r2SCAN molecular dynamics run on 2×1 reconstructed Si0.5Ge0.5(100) surface, each dimer atom bearing one H, with Cl substituted for H at a density of 3.3 per square nanometre, recoil ejection of SiCl from the surface, single trajectory, recoil energy 8.046 eV, whole SiCl group kicked along the outward surface normal, 3 Si–Ge bonds to the surface, group's Si atom 1.93 Å below the topmost atom, 1.22 nm² cell, 0 K finished: magnetic moment within the SiCl's atomic spheres (at 10.31 fs) = 0.00 μB, magnetic moment within the SiCl's atomic spheres (at 23.69 fs) = 0.00 μB, magnetic moment within the SiCl's atomic spheres (at 36.5 fs) = 0.00 μB, magnetic moment within the SiCl's atomic spheres (at 54.1 fs) = 0.10 μB, magnetic moment within the SiCl's atomic spheres (at 73.9 fs) = 0.00 μB, magnetic moment within the SiCl's atomic spheres (at 98.1 fs) = 0.00 μB